[DFT (PBEsol)] rhombohedral Zr2VAl3 (R-3m, No. 166): V/N = 17.3 Å^3/atom
[DFT (r2SCAN)] ErAl2 (Fd-3m), (331) surface: surface formation energy = 1.49 J m-2
[DFT (r2SCAN)] tetragonal Zr4CuGe (I422, No. 97): formation energy per atom = -0.44 eV/atom
[r2SCAN+rVV10] orthorhombic TaFe2B2 (Cmmm, No. 65): bulk modulus K = 235 GPa
[DFT (r2SCAN)] tetragonal LiNdTiO4 (P4/nmm, No. 129): formation energy per atom = -3.29 eV/atom
[DFT (r2SCAN)] ZrFeAl (Imma): bulk modulus K = 119 GPa
[hybrid DFT (HSE06)] Zr3O3N2 (Cmcm): formation energy per atom = -2.79 eV/atom
[DFT (r2SCAN)] Cu3TiO6 (C2/m), (110) surface: E_ads of OH (r2SCAN) = 1.05 eV
[r2SCAN+U, scaled to measurement] monoclinic TlZnPO4 (thallium zinc phosphate) (P21, No. 4): photoluminescence (PL) emission energy of divalent manganese from r2SCAN with a Hubbard U correction = 1.82 eV
[DFT (r2SCAN)] tetragonal Ag2ZnGeTe4 (I-42m, No. 121), (102) face: surface formation energy = 0.28 J m-2
[DFT (r2SCAN)] orthorhombic Sr2Mn2O5 (Pbam, No. 55): theoretical band gap = 1.63 eV
[the study of adsorption in HSE06 (starting from r2SCAN's structures)] Nb3Ge2 (P63/mcm), (0001) surface: Ead of H using HSE06 = -1.09 eV, Ead of N using HSE06 = -2.02 eV, ΔΔE_ads(H − N) from HSE06 hybrid DFT = 0.93 eV
[DFT (r2SCAN)] Cu2Sb-type MnAlGe (P4/nmm): mass per unit volume = 5.76 g cm⁻³, energy relative to the most stable decomposition products = 20 meV/atom, crystal binding energy relative to isolated atoms = 3.76 eV/atom, DOS(EF) = 0.31 per eV per atom; vs measured: density 5.65 g/cm³ (tetragonal)
[r2SCAN+rVV10] half-Heusler ScPdBi, (331) face (remark: may be polar): surface formation energy = 1.48 J m-2
[B3LYP] tetragonal ordered Ge0.0625Si0.9375S2 (I-4, No. 82): theoretical band gap = 4.29 eV
[r2SCAN+U ΔSCF, scaled to measurement] orthorhombic Ca2SiSe4 (Pnma, No. 62): estimated E_abs (Ce³⁺, lowest 4f→5d) = 2.54 eV
[DFT (r2SCAN)] CsPd2Te3 (P-3m1): formation energy per atom = -0.66 eV/atom
[DFT (r2SCAN)] monoclinic Rh4Al13 (C2/m, No. 12): modulus of elasticity in shear = 66 GPa, modulus of elasticity in tension = 170 GPa
[hybrid DFT (HSE06)] Cu2CdSiO4 (I-4) (remark: or more): minimum same-k energy spacing from the lowest conduction band to the next near the conduction band minimum in HSE06 = 3 eV
[r2SCAN+rVV10] δ-rubidium triiodoplumbate: formation energy per atom = -1.15 eV/atom
[DFT (r2SCAN)] Pt15Sc16VO56 (R-3m): mass per unit volume = 7.98 g cm⁻³, energy relative to the most stable decomposition products = 13 meV/atom, crystal binding energy relative to isolated atoms = 5.77 eV/atom
[r2SCAN+rVV10] Ca4Sb3 (I-43d): lowest E_f (antisite pair) = 2.00 eV
[DFT (PBEsol)] orthorhombic ScSi3 (Cmcm, No. 63): mass per unit volume = 3.33 g cm⁻³, energy relative to the most stable decomposition products = 20 meV/atom, DOS(EF) = 0.32 per eV per atom
[r2SCAN+U] tetragonal LiBa2ScO4 (P4/mmm, No. 123), (001) face (remark: may be polar): surface formation energy = 1.06 J m-2
[r2SCANh] rhombohedral LuBi7Cd16Sb8O48 (R3, No. 146): V/N = 13.6 Å^3/atom
[DFT (r2SCAN)] trigonal HgPt2S3 (P-3m1, No. 164): modulus of elasticity in shear = 27 GPa, modulus of elasticity in tension = 73 GPa
[r2SCAN+rVV10] tetragonal LuCoIn4Sn (P4/mmm, No. 123): modulus of elasticity in shear = 30 GPa, modulus of elasticity in tension = 78 GPa
[DFT (r2SCAN)] EuCu2O4 (I41/a): maximum local magnetic moment = 6.11 Bohr magnetons, net magnetization = 1.03 T, Fermi-level spin polarization magnitude = 100 %, FM stabilisation energy against the most favourable competing order = 11 meV per magnetic atom
[DFT (r2SCAN)] trigonal CoNi8 (P-3m1, No. 164): V/N = 10.5 Å^3/atom
[hybrid DFT (HSE06)] triclinic Ag24RhSb7O32 (P1, No. 1): theoretical band gap = 0.87 eV
[DFT (r2SCAN)] cubic CoNi3Si8 (Pm-3m, No. 221), (111) face, no spin: work function = 4.83 eV
[DFT (r2SCAN)] delta-LiV2O5 (Cmcm, No. 63): formation energy per atom = -2.56 eV/atom